fluorite-type AuIn2, (311) surface, 5.9 Å film
functional: MGGAC
density of states within about 0.2 eV of the Fermi level: 0.548 states/eV per atom

As2S2Se (P21/c, no. 14), 2D sheet, 2 layers
functional: rVV10
electron affinity: 4.2 eV

TiCu2Sb (P4/mmm, no. 123)
functional: DFT (r2SCAN)
lattice constant a: 3.905 Å
lattice constant c: 4.015 Å

Ga2AlBAs4 (R3m, no. 160), (11-20) surface, 7.7 Å film
functional: DFT (PBEsol)
surface energy: 0.6 J/m²

FeRh2Al8, (001) thin film, about 11 Å thick (on the ordered crystal's own axes), with In for the outermost Al
functional: hybrid DFT (HSE06)
remark: doubtful
spin polarisation near the Fermi level: 14.10 %
largest spin moment on one atom: 2.160 μB

Y4Pt4GaSn5 (P1, no. 1)
functional: PET-MAD-S 1.6 (machine-learned potential)
transverse speed of sound in a polycrystal: 2.005 km/s
elastic Debye temperature: 239.4 K

CdAt2 (R-3m, no. 166), 2D sheet, 1 layer
functional: MGGAC
electron affinity: 3.5 eV

NbMoTi2O8 (C222, no. 21)
functional: LAK
density of states within about 0.4 eV of the Fermi level: 0.187 states/eV per atom
spin polarisation near the Fermi level: 77.35 %
largest spin moment on one atom: 2.277 μB

Rh5Ni (P4/mmm), (110) surface, 5.7 Å film
functional: HSE12
work function: 4.8 eV

Ba3Y4O9 (R3, no. 146)
functional: SevenNet-l3i5 (machine-learned potential)
formation energy: -3.2 eV per atom

Nb2CrMn (Fm-3m), (110) surface, 10.8 Å film
functional: DFT (PBEsol)
surface energy: 2.9 J/m²

Cd7HgS7Se (Cm, no. 8), point defect Vac_Cd^{0} (site 2 of 5), 32-atom cell
functional: DFT (r2SCAN)
remark: doubtful: the moment doesn't fit the electron count, so bands are partly filled on this k-mesh
net spin moment of the cell: 1.452 μB
largest spin moment on one atom: 0.300 μB

CaGa2As2O7 (R32, no. 155)
functional: r2SCAN+D3(BJ)
mean electronic relative permittivity: 3.200
long-wavelength refractive index (mean over directions): 1.789

Sc5ZrRu6 (Immm, no. 71), (001) surface, 20.2 Å film
functional: HISS
computed band gap: 0.0 eV

AgCuZn2 (I-4m2, no. 119), point defect Cu_Zn^{0} (site 1 of 2), 36-atom cell
functional: DFT (PBEsol)
density of states within about 0.4 eV of the Fermi level: 0.244 states/eV per atom

AlB6N7 (C2, no. 5), point defect Si_B (site 3 of 3), 1 in 24
functional: hybrid DFT (HSE06)
computed widest gap near the Fermi level: 4.830 eV
computed gap between filled and empty levels: 0.000 eV

Ca6SnO8 (Fm-3m), Fe substituting for Sn, 1 in 4
functional: hybrid DFT (HSE06)
remark: doubtful
computed widest gap near the Fermi level: 2.815 eV

V2Ru5Ir (Amm2), neutral Ir vacancy, 32-atom cell, from the pure elements
functional: DFT (PBEsol)
formation energy: 3.2 eV

CsIF (I4/mmm, no. 139)
functional: PBEsol+D3
elastic Debye temperature: 120.4 K

WMoS3Se (C2/m, no. 12), 2D sheet, 3 layers
functional: HSEsol
remark: doubtful
electron affinity: 3.9 eV

Cd2Hg2ZnS5 (F222), Al substituting for Hg, 1 in 6
functional: hybrid DFT (HSE06)
computed widest gap near the Fermi level: 1.511 eV
computed gap between filled and empty levels: 0.000 eV

HfCo2Al5 (I4/mmm, no. 139), (100) surface, 9.8 Å film
functional: hybrid DFT (HSE06)
work function: 4.4 eV

Mg8HfZr3Pb4 (I4/mmm)
functional: DFT (r2SCAN)
volume: 22 Å³ per atom

DyFe4Cu3O12 (Im-3, no. 204), point defect Re_Fe, 1 in 8
functional: hybrid DFT (HSE06)
remark: doubtful: the cells may be in different spin or electronic states, so their differences needn't come from the stated change
substitution energy: -6.8 eV

Pb3GeO8 (P2, no. 3)
functional: DFT (r2SCAN)
shear modulus (Hill average): 53.49 GPa
Young's modulus (Hill average): 143.8 GPa
energy of mixing from PbO2 and GeO2 in the Pbcn structure: 42.12 meV/atom
Poisson's ratio (Hill average): 0.344
longitudinal speed of sound in a polycrystal: 4.982 km/s
transverse speed of sound in a polycrystal: 2.430 km/s

Ti3AlC (R-3m, no. 166)
functional: mTASK
density of states within about 0.4 eV of the Fermi level: 0.579 states/eV per atom

Pd3AuBi2Sb6 (R-3), neutral Bi vacancy, 48-atom cell, from the pure elements
functional: DFT (PBEsol)
formation energy: 1.4 eV

Ca2TiPd3Sb4 (C222, no. 21), point defect Sn_Sb (site 1 of 3), 1 in 12
functional: DFT (PBEsol)
substitution energy: -0.2 eV

Pb3Sn2S2Se3 (R3m, no. 160)
functional: PET-MAD-S 1.6 (machine-learned potential)
shear modulus (Hill average): 24.75 GPa
Young's modulus (Hill average): 63.92 GPa
elastic constant C11: 82.72 GPa
elastic constant C12: 29.81 GPa
elastic constant C13: 40.85 GPa
elastic constant C33: 70.65 GPa

Rb2MnF5 (P4/mmm), Pb substituting for Mn, 1 in 4
functional: DFT (PBEsol)
lattice constant a: 6.284 Å
lattice constant c: 4.116 Å
mean distance from the doped site to its 6 nearest neighbours: 2.393 Å
change in volume per atom: 8.582 %

La2RhPtP2 (P-6m2, no. 187), (11-20) surface, 8.3 Å film
functional: r2SCAN+D3(BJ)
density of states within about 0.2 eV of the Fermi level: 0.545 states/eV per atom

CoWP2 (P63/mmc), Cu substituting for Co, 1 in 8
functional: SCAN
remark: doubtful: it includes the strain energy of another functional's geometry
substitution energy: 1.2 eV